Calculated properties

## SrTaF7 (P2_1/m), (010) facet, film 7.2 angstroms in thickness
MS-PBEl results
calculated smallest valence-to-conduction band gap at the same k-point: 6.188 eV

## BaFeO6I (P312)
PET-OMat-S+D3(BJ) (machine-learned potential) results
remark: not the ground state
volume: 15 Å³/atom